transition-state theory on optB88-vdW//r²SCAN+rVV10 predicts that MoCl5 adsorbed on a full inhibitor layer of methanesulfonic acid (bound by MeSO3H → CH3SO3* + ½ H2; 5.9 per nm²) on clean molybdenum (110) surface (1.54 nm² cell) (remark: not checked against measurements; each molecule is taken to wait as the bound ion; the adsorbed precursor is ionized, so this holds only at about one per cell; with estimated vibrations) has a Arrhenius activation energy of molecular desorption (400 °C) of 1.24 eV, a log10 of the rate constant of molecular desorption in s⁻¹ (250 °C) of 4.8, a log10 of the rate constant of molecular desorption in s⁻¹ (400 °C) of 7.6 and a log10 of the rate constant of molecular desorption in s⁻¹ (550 °C) of 9.2. transition-state theory on r²SCAN+rVV10 gives tetrakis(dimethylamido)hafnium adsorbed on a full inhibitor layer of acetylacetone (enol) (bound by Hacac → C5H7O2* + H*; 2.6 per nm²) on bare C54-phase TiSi2(001) (1.57 nm² cell, gas at 10 Pa) (remark: not checked against measurements; the slab has a lower form; with estimated vibrations) a log10 of the equilibrium fractional coverage by the intact molecule, ignoring reactions (250 °C) of -9.1. DD-PBE0 on r²SCAN geometries gives an extra Cu atom in amorphous sp²-bonded BN (Fermi level at mid-gap) (remark: not checked against measurements; the glass is a bond-switching model; the guest binds to a flaw of the glass in some cells) a most stable charge state of 1 e. transition-state theory on r²SCAN+rVV10 predicts that the reaction BuCCH → C6H10* (in which the surface's Si-N bond parts; BuCCH = 1-hexyne) on NH2/NH-terminated amorphous Si3N4 (4.3 NH2/nm², 4.3 NH/nm²) (1.16 nm² cell, gas at 10 Pa) (remark: this method missed its lab check on sticking probabilities; its edge-sharing tetrahedra may be unusually reactive; one patch of a glass that a learned potential made; the slab has a lower form; with estimated vibrations) has a log10 of the net rate per site in s⁻¹, ignoring competing reactions (150 °C) of -19.4, a log10 of the net rate per site in s⁻¹, ignoring competing reactions (250 °C) of -15.9, a log10 of the net rate per site in s⁻¹, ignoring competing reactions (350 °C) of -13.5 and a log10 of the net rate per site in s⁻¹, ignoring competing reactions (450 °C) of -11.7. DD-PBE0 on HSE06 geometries predicts that the O–vacancy pair (O_C–V_C) in diamond (carbon) (charge 0, spin 1, about C3v symmetry, nucleus: C with 4 C at 1.53 to 1.55 Å, 2.44 Å from the atom with the most spin, mean of 3 alike) has an isotropic ¹³C hyperfine coupling a of 13.3 MHz, an axial ¹³C hyperfine coupling b (A∥ = a + 2b) of 1.81 MHz and a net spin on the atom (in its Voronoi cell) of 0.027 electrons. DFT-r2SCAN gives a Ga atom (bonded to 4 O at 1.83 to 1.87 Å) in InGaZnO4 (amorphous, quench rate = 270 K/ps) (defect-free, quenched sample 5) (remark: such values missed their lab check; a learned potential made the glass) a quadrupole coupling C_Q of ⁷¹Ga of -12.6 MHz and a field-gradient asymmetry η of 0.81. r²SCAN-D4/SMD//B3LYP-D4 gives Si–N bond cleavage in Si(NH2)3-NHBH2 (a cluster model of SiBN) by OH⁻ in aqueous solution (3 further explicit waters, etchant at 1 mol/L, associative path) (remark: this method missed its lab check; the change with temperature is unreliable; ωB97M-V's Si-N barriers are far below those from measured etch rates) a log10 of the Eyring rate per bond in s⁻¹ (80 °C, 1 mol/L of etchant) of 1.9. rev-vdW-DF2 gives the band of the O-H stretch of hydrogen-bonded OH bonded to two Hf (the 3rd highest in wavenumber of 3 such; one mode per cell) at the reacting site after the step (O)2HfCl2* + H2O → (O)2HfCl(OH)* + HCl (earlier: HfCl4 binds at O-H and loses Cl as HCl, then the grafted group loses Cl as HCl to another O-H) on hydroxylated monoclinic HfO2(-111), with 2.3 terminal OH and 2.3 bridging OH per nm² (1.3 nm² cell) (remark: the product may have lower forms) a mean length of the stretching bonds of 1.012 Å. DFT-HSE06 gives diffusion of the In_Ga-V_Ga complex in hexagonal gallium(III) nitride (path: the lowest for long-range travel within one plane, charge -3) (remark: a rival form or path lies close; not checked against measurements) a lowest principal value of the saddle's elastic dipole less the ground state's orientation average (positive if it expands the crystal) of -12.2 eV, a middle principal value of the saddle's elastic dipole less the ground state's orientation average (positive if it expands the crystal) of -3.8 eV and a highest principal value of the saddle's elastic dipole less the ground state's orientation average (positive if it expands the crystal) of 5.2 eV. DFT-r2SCAN predicts that an In atom (bonded to 6 O; 3.93 Å from the defect) at an O vacancy holding one H (charge +1; as H on metal; the missing O was bonded to 3 In and 1 Zn; nearest metals In at 2.1 Å, In at 2.2 Å, Zn at 2.4 Å, In at 2.8 Å and In at 3.4 Å) in a-In–Ga–Zn–O with cation ratio In:Ga:Zn = 10:1:1 (remark: such values missed their lab check, which had only other elements; a learned potential made the glass) has a quadrupole coupling C_Q of ¹¹⁵In of -300 MHz and a field-gradient asymmetry η of 0.39. PBEsol (partly with r²SCAN force constants) + T-matrix predicts that Br at the Ge position (Br_Ge) in zinc blende GeSi (#216) (ordered model, charge +1) (remark: not checked against measurements; rough, as its electronic state depends on the k-points; the real, disordered material conducts heat much less well) has a resonant phonon-scattering frequency of 1.7 THz. r²SCAN ΔSCF on r²SCAN+rVV10 geometries gives a Cl atom (bonded to Si, and to Ru of the surface) of intact adsorbed SiH2Cl2 on Ru(0001), with a quarter layer of O in hcp hollows (2×2) (coverage 0.99 per nm²) (remark: its lab check passed, but had no case like this; at best metastable, as a reacted form is lower) a core-level Cl 2p3/2 binding energy (from the Fermi level, calibrated to one measured line) of 200.00 eV.